DFT results

| Crystal | Space group | Method | Remark | Bulk modulus B [GPa] |
|---|---|---|---|---|
| InAl2 | R-3m | PBEsol | - | 51 |
| Ti₂V₃Fe intermetallic | No. 166 | PBEsol | - | 185 |
| thallium niobium oxide (TlNbO₄) | No. 30 | SevenNet-l3i5 (machine-learned potential) | - | 115 |
| Mn₃Sn₂Al intermetallic | No. 65 | PBEsol | not the ground state | 107 |